Task: estimate the harmonic transition-state theory on r2SCAN+rVV10//rev-vdW-DF2 result for the reaction Rh(CH2CHCHCH2)(Cp)* → Rh(CH2CHCCH2)(Cp)* + H* on Rh(211) precovered with 11.2 H per nm² (in-plane cell area 1.78 nm²) (remark: the same calculation in rev-vdW-DF2 missed its lab check on clean surfaces' barriers; the slab's lower magnetic state isn't used; may be too fast, as any rise to the separated fragments isn't counted).
Answer: log10 of the forward rate constant in s⁻¹ (200 °C) 8.8, log10 of the forward rate constant in s⁻¹ (300 °C) 9.6, log10 of the forward rate constant in s⁻¹ (400 °C) 10.2 and log10 of the reaction probability per collision from the gas (300 °C, if the layer doesn't block it) 0.0

Q: What does optB88-vdW on rev-vdW-DF2 geometries give for an ordered monolayer of the carboxylic acid C13H26O2 (R-COOH → RCOO* + H*, R = dodecyl, H* on a surface anion) on clean Cu<sub>2</sub>O(111) surface (remark: not checked against measurements; a non-stoichiometric surface may be more stable; a small difference, which magnifies errors; at one density or more, not every molecule is bonded to the surface; at one density or more, protons moved, so the layer isn't quite the equation's product; at one density or more, includes a rearrangement of the surface)?
A: The reaction energy per added molecule (on going from 3.23 to 4.84 per nm², negative if favourable) is -2.5 eV.

Q: What does PBEsol on HSE06 geometries give for a pair made of a native oxygen interstitial and aluminum incorporated on the zinc sublattice in InGaZnO<sub>4</sub> (indium gallium zinc oxide) (space group P2/m, monoclinic) (Ga and Zn ordered in rows, charge 0, spin 1/2, about C1 symmetry, nucleus: Ga with 4 O at 1.82 to 1.91 Å, 3.43 Å from the atom with the most spin) (remark: this charge is never the stable one; the isotropic part lacks core polarization)?
A: The isotropic ⁶⁹Ga hyperfine coupling a is -31.9 MHz and the axial ⁶⁹Ga hyperfine coupling b (A∥ = a + 2b) is 3.64 MHz.

Task: estimate the PBE0-D3(BJ) result for gaseous SiMe3(CH2Ph).
Answer: shortest Si-C distance (centre to ligand) 1.872 Å, longest Si-C distance (centre to ligand) 1.896 Å, intrinsic atomic orbital charge on the central Si 1.19 e and Bader charge on the central Si 2.83 e

Q: What does DD-PBE0 give for O_i in a-In-Zn-O (In:Zn = 5:1) (at a site where it rests at charge 0 as a peroxide ion, with O bonded to Zn at 1.98 Å, Zn at 2.05 Å, In at 2.22 Å, and O bonded to Zn at 2.01 Å, In at 2.42 Å, In at 2.44 Å) (remark: a learned potential made the glass; not checked against measurements, and a related check on crystals missed; a single hole may be bound too weakly; one site in one model; includes a lasting rearrangement of the glass)?
A: The effective correlation energy U is -1.06 eV.

Task: estimate the ωB97M(2)//PBE0-D3(BJ) result for the gas-phase reaction Zr(NEt2)(OMe)3 → ZrH(OMe)3 + EtN=CHMe (remark: not checked against measurements; the saddle lies below the separated products).
Answer: activation enthalpy at 298 K (one step) 155.3 kJ/mol

Task: estimate the r2SCAN+rVV10 result for a free-standing (101) film of 6 cation layers cut from tetragonal (P42/nmc) HfO2 (indexed on a 3.6 × 3.6 × 5.2 Å cell, bare, doped with 1 La for Hf and 1 interstitial H per 45 Å² cell, dopants in the outermost cation layer) (remark: not checked against measurements; the doped film is only metastable; the k-mesh can miss a band edge).
Answer: ionisation energy (face near the dopants) 5.86 eV, ionisation energy (far face) 7.16 eV, electron affinity (face near the dopants) 1.19 eV, electron affinity (far face) 2.48 eV and calculated band gap (counting any surface states) 4.7 eV

Q: What does RPBE-D3//r2SCAN+rVV10 give for NH2 adsorbed on amorphous SiO2 with 4.1 F per nm² (coverage 0.69 per nm², intact) (remark: not checked against measurements; one small patch, and a learned potential made the glass; the surface is metastable, as it has a lower form)?
A: The adsorption energy (negative if bound) is -0.28 eV.

Task: estimate the r2SCAN+rVV10 result for a surface Ru atom (bonded to 9 Ru, and to F of the adsorbate; 1.2 Å below the adsorbate-free surface's top heavy atom) beside intact adsorbed TaF5 on 0.25 ML O(hcp)/Ru(0001)-(2×2) (0.99 nm⁻² coverage).
Answer: shortest bond length Ru-Ru 2.57 Å, longest bond length Ru-Ru 2.73 Å and bond length Ru-F (to the adsorbate) 2.22 Å

Task: estimate the rev-vdW-DF2//r2SCAN+rVV10 result for tetrakis(dimethylamido)hafnium adsorbed on a full inhibitor layer of butanethiol (bound by BuSH → C4H9S* + ½ H2; 5.6 per nm²) on clean TiN(100) (A = 1.78 nm² per cell) (remark: not checked against measurements; its electronic state is in doubt; the reference layer relaxed to a lower form).
Answer: molecular adsorption energy (negative if bound) -0.48 eV

Task: estimate the rev-vdW-DF2 result for an adlayer of Cp on Co/Si-terminated CoSi2(110) (1.21 nm² cell) (remark: not checked against measurements).
Answer: mean formation energy per adsorbate (0.8 per nm², against CH4(g) and H2(g)) 4.89 eV, mean formation energy per adsorbate (1.6 per nm², against CH4(g) and H2(g)) 5.03 eV, mean formation energy per adsorbate (2.5 per nm², against CH4(g) and H2(g)) 5.05 eV, mean formation energy per adsorbate (3.3 per nm², against CH4(g) and H2(g)) 5.23 eV and mean formation energy per adsorbate (4.1 per nm², against CH4(g) and H2(g)) 5.64 eV

Q: What does r2SCAN+rVV10 give for the reaction SiH2(g) → SiH2* (addition to dangling bonds; the Si atom bridges the two sites) at the two atoms of one dimer (bare Si and bare Si) on Si(001)-(2×1) with all other surface sites capped by H (A = 2.36 nm² per surface cell) (remark: this method missed its lab check on barriers; no saddle was found)?
A: The activation barrier (from the start of the path) is 0.00 eV.